Simulation summary

| crystal | space group | system | theory | net magnetization [μ_B/atom] |
|---|---|---|---|---|
| Mn5B2 | No. 15 | +3% uniaxial strain parallel to [010] | r2SCAN meta-GGA | 2.22 |